## Ba2 Ca1 Sb2 [I-42d, tetragonal]
r2SCAN+rVV10 results
net magnetization: 0.00 μB per atom

## Li5Mg2Cu4Ge4 [F-43m]
r2SCAN+rVV10 results
net magnetization: 0.00 μB per atom